HISS + one-dimensional multiphonon theory with HSE06 coupling run on diamond cubic Si (space group Fd-3m), Ga on Si's site next to Ga on Si's site, net spin 1 μB at charge -1 and 0 μB at charge -2 (remark: the pair isn't bound at some charges; from an extrapolated curve; other routes probably dominate; such values missed their lab check badly, and real capture can be far faster) finished: hole trapping cross-section at 300 K, direct multiphonon mechanism, trap charge -2 before capture = 4.1e-24 cm²
HSE06 ΔSCF on r2SCAN+rVV10 geometries run on am-SiO2 with a surface OH concentration of 4.1 per nm², O atom (in C12H28HfO4; bonded to C and Hf; O-C 1.41 Å, O-Hf 1.93 Å; one of 2 alike) of reacted Hf(OiPr)4 (split into C9H21HfO3 (on O) and C3H7O (on Si)), adsorbate coverage of 0.34 per nm² (remark: not checked against measurements; one small patch, and a learned potential made the glass; the surface is metastable, as it has a lower form; other products may be lower) finished: core-level O 1s binding-energy shift (relative to O bonded to C and Hf in gaseous Hf(OiPr)4) = -0.14 eV
DFT-r2SCAN run on 4H-SiC (space group P63mc), Be on Si's site next to P on Si's site, 4H polytype, charge -1, on the Si site with 4 C at 1.88 to 1.89 Å and the Si site with 4 C at 1.89 to 1.90 Å finished: atoms-in-molecules (AIM) charge of one carbon atom 1.1 Å from the defect's center = -2.50 e, atoms-in-molecules (AIM) charge of one carbon atom 2.1 Å from the defect's center = -2.76 e, average Bader charge of 2 C atoms 2.4 Å from the defect center = -2.47 e, average Bader charge of 4 Si atoms 2.6 Å from the defect center = 2.73 e, average Bader charge of 2 C atoms 3.0 Å from the defect center = -2.75 e, atoms-in-molecules (AIM) charge of one carbon atom 3.2 Å from the defect's center = -2.49 e
rev-vdW-DF2 run on CH2 adsorbed on the Ir(111) surface precovered with 7.8 × 10^14 Cl atoms/cm², supercell area of 1.03 nm² (remark: this method missed its lab check on clean surfaces; the layer rearranges into a higher form than its reference, and a lower one may exist; the search may have missed a lower arrangement of the layer) finished: formation energy relative to CH4(g) and H2(g) = 1.40 eV